Calculated properties

- Pt₂NiCd (010) (C2/m, #12), 4.1 Å film: DFT-LDA average distance from each atom to its closest neighbor 2.556 angstrom, slab thickness between the outermost nuclei 3.124 angstrom, minimum atomic pair distance r_min 2.270 angstrom
- CuBiOTe (100) (P4/nmm, #129), 8.1 Å film: DFT (PBE) average distance from each atom to its closest neighbor 2.354 angstrom, slab thickness between the outermost nuclei 6.314 angstrom, minimum atomic pair distance r_min 2.134 angstrom
- SnSeS (P1), sheet, 2 layers: PBE+D3(BJ) average distance from each atom to its closest neighbor 2.627 angstrom, thickness between the outermost atoms 9.205 angstrom, average layer spacing d_avg 5.957 angstrom
- Ni₃In₂Bi₂ (001) (C2/m, #12), 10.2 Å film: r2SCAN meta-GGA average distance from each atom to its closest neighbor 2.575 angstrom, slab thickness between the outermost nuclei 8.838 angstrom, minimum atomic pair distance r_min 2.467 angstrom
- ordered Al₀.₅Ga₀.₅As (010) (Cm, #8), 7.9 Å film: DFT-LDA average distance from each atom to its closest neighbor 2.410 angstrom, slab thickness between the outermost nuclei 6.425 angstrom, minimum atomic pair distance r_min 2.390 angstrom
- NaCrSSe (R3m), (11-20) surface, 3.7 Å film: DFT (PBE) average distance from each atom to its closest neighbor 2.466 angstrom, slab thickness between the outermost nuclei 2.360 angstrom, minimum atomic pair distance r_min 2.275 angstrom
- InGa₂P₃ (110) (Cmc2₁, #36), 3.9 Å film: DFT (PBE) average distance from each atom to its closest neighbor 2.346 angstrom, slab thickness between the outermost nuclei 3.188 angstrom, minimum atomic pair distance r_min 2.314 angstrom
- CaAl₂Si₂ (112̄0) (P3̄m1, #164), 6.2 Å film: DFT (PBEsol) average distance from each atom to its closest neighbor 2.577 angstrom, slab thickness between the outermost nuclei 4.512 angstrom, minimum atomic pair distance r_min 2.459 angstrom